Calculated properties

LaY2TiO (P4/mmm) by DFT-PBEsol -> elastic constant C33 131.3 GPa, elastic constant C44 48.63 GPa, unscreened plasma energy averaged over polarisation directions 3.273 eV, free-carrier plasma energy in the ab plane 3.156 eV, ω_p ∥ c 3.495 eV, (ρλ)_avg over directions 13.25 10⁻¹⁶ Ω m²
NiBiIn4 (P4/mmm) by BEEF-vdW -> elastic constant C33 79.64 GPa, elastic constant C44 6.24 GPa, Poisson's ratio from the Hill-averaged bulk and shear moduli 0.366, polycrystalline P-wave velocity 2.809 km s⁻¹, S-wave velocity of the polycrystalline material 1.290 km s⁻¹, elastic-constant Debye temperature T_D 143.7 K
ordered Mg1.5Cd0.5Cu (P4/mmm) by DFT-PBEsol -> elastic constant C33 73.52 GPa, elastic constant C44 58.64 GPa, unscreened plasma energy averaged over polarisation directions 8.217 eV, free-carrier plasma energy in the ab plane 8.203 eV, ω_p ∥ c 8.245 eV, (ρλ)_avg over directions 9.111 10⁻¹⁶ Ω m²
Na2AlGaS4 (I-42m) by WC -> elastic constant C33 137.6 GPa, elastic constant C44 15.06 GPa, Poisson's ratio from the Hill-averaged bulk and shear moduli 0.281, polycrystalline P-wave velocity 4.658 km s⁻¹, S-wave velocity of the polycrystalline material 2.570 km s⁻¹, elastic-constant Debye temperature T_D 316.2 K
Zr4NiPd (P4/mmm) by DFT-PBEsol -> elastic constant C33 163.4 GPa, elastic constant C44 58.68 GPa, Poisson's ratio from the Hill-averaged bulk and shear moduli 0.342, polycrystalline P-wave velocity 4.997 km s⁻¹, S-wave velocity of the polycrystalline material 2.449 km s⁻¹, elastic-constant Debye temperature T_D 308.7 K
Ba2Zn2SiPb (P-6m2) by DFT-HSE06 -> elastic constant C33 53.23 GPa, elastic constant C44 26.93 GPa, Poisson's ratio from the Hill-averaged bulk and shear moduli 0.226, polycrystalline P-wave velocity 3.561 km s⁻¹, S-wave velocity of the polycrystalline material 2.119 km s⁻¹, elastic-constant Debye temperature T_D 224.1 K
Sr2CuO2Cl (R-3m) by DFT (LDA) -> elastic constant C33 93.70 GPa, elastic constant C44 18.26 GPa, Poisson's ratio from the Hill-averaged bulk and shear moduli 0.352, polycrystalline P-wave velocity 4.635 km s⁻¹, S-wave velocity of the polycrystalline material 2.214 km s⁻¹, elastic-constant Debye temperature T_D 273.6 K
Li2CaMgCl6 (R3) by DFT-PBEsol -> elastic constant C33 54.93 GPa, elastic constant C44 17.66 GPa, Poisson's ratio from the Hill-averaged bulk and shear moduli 0.292, polycrystalline P-wave velocity 4.864 km s⁻¹, S-wave velocity of the polycrystalline material 2.635 km s⁻¹, elastic-constant Debye temperature T_D 316.9 K
ordered Mg0.8Zn0.2S (I4/m) by DFT-PBEsol -> elastic constant C33 152.3 GPa, elastic constant C44 53.96 GPa, Poisson's ratio from the Hill-averaged bulk and shear moduli 0.231, polycrystalline P-wave velocity 6.973 km s⁻¹, S-wave velocity of the polycrystalline material 4.122 km s⁻¹, elastic-constant Debye temperature T_D 527.8 K
FrRuCl6 (R-3) by DFT-r2SCAN (remark: not the ground state) -> elastic constant C33 26.83 GPa, elastic constant C44 3.00 GPa, maximum zone-centre phonon frequency ω_max of the modelled cell 347.2 cm⁻¹, maximum local spin moment 1.913 Bohr magnetons, Poisson's ratio from the Hill-averaged bulk and shear moduli 0.306, polycrystalline P-wave velocity 2.119 km s⁻¹
MgVGe (P4/nmm) by HSEsol -> elastic constant C33 220.7 GPa, elastic constant C44 59.41 GPa, Poisson's ratio from the Hill-averaged bulk and shear moduli 0.254, polycrystalline P-wave velocity 6.052 km s⁻¹, S-wave velocity of the polycrystalline material 3.476 km s⁻¹, elastic-constant Debye temperature T_D 454.6 K
Ti2In (P63/mmc) by DFT-PBEsol -> elastic constant C33 230.3 GPa, elastic constant C44 50.83 GPa, unscreened plasma energy averaged over polarisation directions 3.343 eV, free-carrier plasma energy in the ab plane 2.465 eV, ω_p ∥ c 4.623 eV, (ρλ)_avg over directions 10.43 10⁻¹⁶ Ω m²
LaPt4Pd (P-6m2) by DFT-PBEsol -> elastic constant C33 346.6 GPa, elastic constant C44 77.49 GPa, unscreened plasma energy averaged over polarisation directions 4.539 eV, free-carrier plasma energy in the ab plane 4.077 eV, ω_p ∥ c 5.344 eV, (ρλ)_avg over directions 11.81 10⁻¹⁶ Ω m²
CuAgSb (P4/nmm) by DFT-HSE06 -> elastic constant C33 141.9 GPa, elastic constant C44 23.16 GPa, Poisson's ratio from the Hill-averaged bulk and shear moduli 0.354, polycrystalline P-wave velocity 3.695 km s⁻¹, S-wave velocity of the polycrystalline material 1.756 km s⁻¹, elastic-constant Debye temperature T_D 221.4 K
Mg2Y3Sn (P-3m1) by DFT-HSE06 -> elastic constant C33 124.2 GPa, elastic constant C44 28.51 GPa, Poisson's ratio from the Hill-averaged bulk and shear moduli 0.239, polycrystalline P-wave velocity 4.605 km s⁻¹, S-wave velocity of the polycrystalline material 2.697 km s⁻¹, elastic-constant Debye temperature T_D 298.3 K
nickelous oxide (P42/mmc) by DFT-PBEsol -> elastic constant C33 462.7 GPa, elastic constant C44 42.01 GPa, maximum zone-centre phonon frequency ω_max of the modelled cell 672.3 cm⁻¹, Poisson's ratio from the Hill-averaged bulk and shear moduli 0.378, polycrystalline P-wave velocity 6.652 km s⁻¹, S-wave velocity of the polycrystalline material 2.948 km s⁻¹ [observed: NiO (Fm-3m): longitudinal speed of sound 6.6 km/s (293 K), transverse speed of sound 3.68 km/s (293 K); NiO (trigonal, R-3m): Poisson's ratio 0.278 (single crystal, 296 K, Hill average from single-crystal constants, ultrasonic pulse)]
W2Al (I4/mcm) by optB88-vdW -> elastic constant C33 370.9 GPa, elastic constant C44 111.5 GPa, Poisson's ratio from the Hill-averaged bulk and shear moduli 0.307, polycrystalline P-wave velocity 5.047 km s⁻¹, S-wave velocity of the polycrystalline material 2.664 km s⁻¹, elastic-constant Debye temperature T_D 355.8 K
LaAuZn2Ge (I4mm) by DFT-PBEsol -> elastic constant C33 127.0 GPa, elastic constant C44 42.29 GPa, unscreened plasma energy averaged over polarisation directions 4.551 eV, free-carrier plasma energy in the ab plane 4.607 eV, ω_p ∥ c 4.436 eV, (ρλ)_avg over directions 15.38 10⁻¹⁶ Ω m²
Hf2TiNbN (P4/mmm) by DFT-r2SCAN -> elastic constant C33 263.9 GPa, elastic constant C44 110.9 GPa, unscreened plasma energy averaged over polarisation directions 4.358 eV, free-carrier plasma energy in the ab plane 4.378 eV, ω_p ∥ c 4.319 eV, (ρλ)_avg over directions 12.21 10⁻¹⁶ Ω m²
LiCuC2 (P4/mmm) by DFT-PBEsol -> elastic constant C33 574.5 GPa, elastic constant C44 2.26 GPa, Poisson's ratio from the Hill-averaged bulk and shear moduli 0.293
Y3Zn2Al (P4/mmm) by DFT-PBEsol -> elastic constant C33 91.29 GPa, elastic constant C44 59.88 GPa, Poisson's ratio from the Hill-averaged bulk and shear moduli 0.269, polycrystalline P-wave velocity 4.702 km s⁻¹, S-wave velocity of the polycrystalline material 2.645 km s⁻¹, elastic-constant Debye temperature T_D 312.1 K
Ca2RuRhGe2 (P-4m2) by DFT-PBEsol -> elastic constant C33 92.71 GPa, elastic constant C44 34.87 GPa, unscreened plasma energy averaged over polarisation directions 2.760 eV, free-carrier plasma energy in the ab plane 2.975 eV, ω_p ∥ c 2.270 eV, (ρλ)_avg over directions 21.27 10⁻¹⁶ Ω m²
CaSb2SnO6 (R3) by DFT-r2SCAN -> elastic constant C33 73.07 GPa, elastic constant C44 20.96 GPa, Poisson's ratio from the Hill-averaged bulk and shear moduli 0.305, polycrystalline P-wave velocity 4.444 km s⁻¹, S-wave velocity of the polycrystalline material 2.356 km s⁻¹, elastic-constant Debye temperature T_D 308.2 K
KLi2AsS4 (I-42m) by DFT (LDA) -> elastic constant C33 39.05 GPa, elastic constant C44 17.37 GPa, maximum zone-centre phonon frequency ω_max of the modelled cell 409.9 cm⁻¹, Poisson's ratio from the Hill-averaged bulk and shear moduli 0.278, polycrystalline P-wave velocity 4.741 km s⁻¹, S-wave velocity of the polycrystalline material 2.627 km s⁻¹
Hf2NbC2N (I4mm) by DFT-PBEsol -> elastic constant C33 590.0 GPa, elastic constant C44 164.4 GPa, unscreened plasma energy averaged over polarisation directions 5.851 eV, free-carrier plasma energy in the ab plane 6.537 eV, ω_p ∥ c 4.152 eV, (ρλ)_avg over directions 10.76 10⁻¹⁶ Ω m²
SrLiZn (P4/nmm) by DFT-PBEsol -> elastic constant C33 25.57 GPa, elastic constant C44 13.42 GPa, Poisson's ratio from the Hill-averaged bulk and shear moduli 0.325, polycrystalline P-wave velocity 3.247 km s⁻¹, S-wave velocity of the polycrystalline material 1.652 km s⁻¹, elastic-constant Debye temperature T_D 185.0 K
Sn3S4Te2 (P-3m1) by r2SCAN+rVV10 -> elastic constant C33 28.33 GPa, elastic constant C44 7.72 GPa, Poisson's ratio from the Hill-averaged bulk and shear moduli 0.305
ordered Cs0.5Rb0.5BrF (I4mm) by DFT-PBEsol -> elastic constant C33 59.12 GPa, elastic constant C44 4.11 GPa, Poisson's ratio from the Hill-averaged bulk and shear moduli 0.332, polycrystalline P-wave velocity 2.727 km s⁻¹, S-wave velocity of the polycrystalline material 1.367 km s⁻¹, elastic-constant Debye temperature T_D 149.9 K
LaZrSbO6 (P312) by DFT-PBEsol -> elastic constant C33 145.9 GPa, elastic constant C44 56.61 GPa, Poisson's ratio from the Hill-averaged bulk and shear moduli 0.325, polycrystalline P-wave velocity 5.970 km s⁻¹, S-wave velocity of the polycrystalline material 3.040 km s⁻¹, elastic-constant Debye temperature T_D 417.2 K
V2Pd2C (R-3m) by DFT-PBEsol -> elastic constant C33 382.7 GPa, elastic constant C44 75.95 GPa, unscreened plasma energy averaged over polarisation directions 4.861 eV, free-carrier plasma energy in the ab plane 5.630 eV, ω_p ∥ c 2.737 eV, (ρλ)_avg over directions 7.252 10⁻¹⁶ Ω m²
Zr2SnPtSe8 (P3m1) by rVV10 -> elastic constant C33 38.51 GPa, elastic constant C44 11.18 GPa, Poisson's ratio from the Hill-averaged bulk and shear moduli 0.265
TiCr2SiC4 (P3m1) by DFT-HSE06 -> elastic constant C33 308.5 GPa, elastic constant C44 69.52 GPa, Poisson's ratio from the Hill-averaged bulk and shear moduli 0.338, polycrystalline P-wave velocity 8.524 km s⁻¹, S-wave velocity of the polycrystalline material 4.215 km s⁻¹, elastic-constant Debye temperature T_D 639.5 K